Q: What does DD-RSH-CAM give for a Mo atom occupying a Mg lattice site in ordered Mg0.5Zn0.5O in Pmc21, #26 (atomically ordered alloy)?
A: The distance from the Mo atom to its nearest neighbour, O (charge +4) is 1.73 Å, the displacement of the Mo atom from the lattice site (charge +4) is 0.04 Å, the distance from the Mo atom to its nearest neighbour, O (charge +3) is 1.80 Å, the displacement of the Mo atom from the lattice site (charge +3) is 0.09 Å, the distance from the Mo atom to its nearest neighbour, O (charge +2) is 1.90 Å and the displacement of the Mo atom from the lattice site (charge +2) is 0.23 Å.

Q: What does r²SCAN give for a Mo atom occupying a Sr lattice site in cubic strontium titanium oxide?
A: The distance from the Mo atom to its nearest neighbour, O (charge +1) is 2.01 Å and the displacement of the Mo atom from the lattice site (charge +1) is 0.89 Å.